First-principles data

r²SCAN run on HfNb₄C₃NH in Cm, (103)-oriented surface (remark: on the second side of (103), N next to Hf, H to C) finished: energy of NH3's fragments side by side in r2SCAN = -0.83 eV
LDA run on Ni₇AlP in Pmmm finished: energy of formation = -0.43 eV/atom
r²SCAN run on W2Ni3Si in R-3m finished: bulk modulus = 291 GPa
r²SCAN+D4 run on LiBiO₂(OH)₂ in C2/c finished: net moment = 0.00 μB/atom